CrNbSe4, ultrathin sheet by LDA -> E_vac − E_F 5.32 eV